First-principles data

In₂AuAlSb₂P₂ (P1) by PET-OMat-S (machine-learned potential) => bulk elastic modulus 50 GPa
MgSbAs (Pna2₁) by PET-OMat-S (machine-learned potential) => bulk elastic modulus 37 GPa
B3PAsSb (Imm2) by PBEsol => bulk elastic modulus 135 GPa
Cs₂AlCl₅ (P4/mmm) by PET-MAD-S 1.6 (machine-learned potential) => bulk elastic modulus 13 GPa
Ca₈CdPd₃ (P422) by PBEsol => bulk elastic modulus 38 GPa
CoSi₂Al₆ (P-62m) by PBEsol => bulk elastic modulus 106 GPa
Ca2SeF2 (I4/mmm) by PET-MAD-S 1.6+D3(BJ) (machine-learned potential) => bulk elastic modulus 63 GPa
Lu₂Ru₃Pt (R-3m) by r2SCAN => bulk elastic modulus 192 GPa
RuCu7 (Fm-3m) by PBEsol => bulk elastic modulus 185 GPa
Mg4Zn3CdIn4 (P-43m) by HSE06 => bulk elastic modulus 45 GPa
SrGeAs₂O₈ (C2/m) by MACE-MPA-0 (machine-learned potential) => bulk elastic modulus 62 GPa
SrCaRh₄Sn₄ (Cmmm) by PBEsol => bulk elastic modulus 91 GPa
wurtzite GaN (P6₃mc) by r2SCAN => bulk elastic modulus 194 GPa; vs experiment: bulk modulus 187 GPa (wurtzite, high-pressure X-ray diffraction)
RuNi₃Al₄ (P4/mmm) by PBEsol => bulk elastic modulus 182 GPa
BaCaAg₂AsP (C2/m) by PBEsol => bulk elastic modulus 60 GPa
Ti₄AsSiN₂ (P-6m2) by PET-OMat-S (machine-learned potential) => bulk elastic modulus 172 GPa
Ca₂MgTe₃ (Cc) by MACE-MPA-0 (machine-learned potential) => bulk elastic modulus 30 GPa
Ag₂CuAl₉ (P-3m1) by PBEsol => bulk elastic modulus 94 GPa
GaAl₆BN₈ (F-43m) by PBEsol => bulk elastic modulus 211 GPa
Ti₄CN₂ (I4/mmm) by PBEsol (remark: doubtful: two programs disagree under PBEsol) => bulk elastic modulus 240 GPa
Pd3AgCu2 (P-3m1) by EAM (force field) => bulk elastic modulus 155 GPa
galena (PbS) (Fm-3m) by PBEsol => bulk elastic modulus 60 GPa; vs experiment: bulk modulus 58.6 GPa (galena, 298 K, adiabatic, from single-crystal constants)
TaAlCo₄ (F-43m) by PBEsol => bulk elastic modulus 249 GPa
V₆PtIn (Pm-3) by MACE-MPA-0 (machine-learned potential) => bulk elastic modulus 160 GPa